a shorted capacitor of polar (Pca21) Hf0.5Zr0.5O2 (001) on Ti-ended TiN(111) and under Au(111) (8 cation planes thick, ordered alloy, rock-salt TiN and fcc Au strained to fit the film, abrupt single-domain model, polarization counted from cubic fluorite, polarized toward the top interface, planes counted from the interface that the polarization points away from) was studied in r2SCAN+rVV10 (remark: not checked against measurements; an electrode reconstructed), where its out-of-plane polar cation–anion displacement δ_z in cation plane 2 equals 0.36 Å, its out-of-plane polar cation–anion displacement δ_z in cation plane 3 equals 0.38 Å, its out-of-plane polar cation–anion displacement δ_z in cation plane 4 equals 0.38 Å, its out-of-plane polar cation–anion displacement δ_z in cation plane 5 equals 0.39 Å, its out-of-plane polar cation–anion displacement δ_z in cation plane 6 equals 0.40 Å and its out-of-plane polar cation–anion displacement δ_z in cation plane 7 equals 0.42 Å.